Computed values

AgIn2PS2 [#119] was studied in PET-MAD-S 1.6 (machine-learned potential), where its lowest Γ-point phonon frequency excluding acoustic modes (imaginary reported as negative) equals 34.80 1/cm, its mean κ_lat (T = 300 K) equals 1.323 W/(m K), its in-plane (⊥ c) lattice thermal conductivity at 300 K equals 1.721 W/(m K) and its directionally averaged lattice thermal conductivity at 300 K without isotope scattering equals 1.326 W/(m K).
LaTiNi2Ge2 [P-3m1] was studied in DFT-PBEsol, where its lowest Γ-point phonon frequency excluding acoustic modes (imaginary reported as negative) equals 110.9 1/cm, its basal-plane ρ_e-ph at 300 K equals 40.49 micro-ohm cm, its 300 K lattice-scattering resistivity along c equals 40.09 micro-ohm cm, its EPC constant λ equals 0.351 and its electronic mean free path at T = 300 K equals 4.465 nm.
ScAgS2 [P3m1] was studied in DFT-HSE06, where its lowest Γ-point phonon frequency excluding acoustic modes (imaginary reported as negative) equals 44.12 1/cm.
Within DFT-HSE06, YRu2P2 [I4/mmm] (+3.38% shear strain between [100] and [001]) is found to have a lowest Γ-point phonon frequency excluding acoustic modes (imaginary reported as negative) of 107.8 1/cm.
Within DFT-HSE06, LiSc2TaO6 [#146] (under biaxial strain of +1.5% in the (0001) plane) is found to have a lowest Γ-point phonon frequency excluding acoustic modes (imaginary reported as negative) of 152.5 1/cm.
C2ZnN2S2 [P21/c] was studied in HSE06+D3(BJ), where its lowest Γ-point phonon frequency excluding acoustic modes (imaginary reported as negative) equals 26.37 1/cm.
Mn3Pb [#194] was studied in SevenNet-0 (machine-learned potential), where its lowest Γ-point phonon frequency excluding acoustic modes (imaginary reported as negative) equals 62.00 1/cm.
RbKSb2S4 [C2] was studied in DFT-r2SCAN, where its lowest Γ-point phonon frequency excluding acoustic modes (imaginary reported as negative) equals 39.81 1/cm.